Calculations on the (11-20) face of CdZn2Te3 [P3m1] (6.7 Å slab) with PBE yield an ionization potential (IP) of 5.28 eV.

With r²SCAN, we obtain for As substituting for Si in PdSi [P213] (1 in 16) an a-axis length of 4.864 angstrom, a ⟨d⟩ from the doped site to its 13 NNs of 2.863 angstrom and a per-atom volume change ΔV/V0 of 1.183 %.

With LDA (VWN), we obtain for WSeTe [R3m] a calculated Eg^dir of 1.403 eV.

Calculations on the (010) face of Ti2HfCN2 [Imm2] (6.5 Å slab) with BLYP yield a work function of 2.52 eV.

Calculations on ScZnAlO4 [R3m] with PBEsol yield a modulus of rigidity (Hill average) of 32.13 GPa, an aggregate Young's modulus Y (VRH) of 90.59 GPa, a stiffness matrix element C11 of 233.8 GPa, a stiffness matrix element C12 of 205.7 GPa and a stiffness matrix element C13 of 90.97 GPa.

Calculations on BaGa4Sn [P3m1] with PBEsol yield a density of states N(E) averaged over approximately EF ± 0.4 eV of 0.420 states/eV per atom.

With MS2, we obtain for 3C-silicon carbide a calculated Eg^dir of 4.879 eV. Measurements on it find a smallest direct gap of 6.0 eV (3C, 298 K).

With PBE+D3(BJ), we obtain for MgCaCl4 [P2/m] an average layer spacing d_avg of 5.747 angstrom.

Calculations on a neutral Se antisite on the S site (SeS) (site 1 of 4) in W2MoS4Se2 [Cm] (27-atom supercell) with LDA yield a calculated maximum gap around the Fermi energy of 0.701 eV and a calculated energy gap between occupied and unoccupied states of 0.701 eV.

With PET-MAD-S 1.6 (machine-learned potential), we obtain for the (001) face of ZrTi2N3 [Immm] (9.3 Å slab) an E_surf of 3.13 J/m^2.

Calculations on the (11-20) surface of WSiC2 [P3m1] (4.6 Å film) with PBE yield an E_vac − E_CBM of 4.66 eV.

With MACE-MPA-0 (machine-learned potential), we obtain for ordered Sb2Se1.5Te1.5 [C2/m] a ΔEf of -0.20 eV atom⁻¹.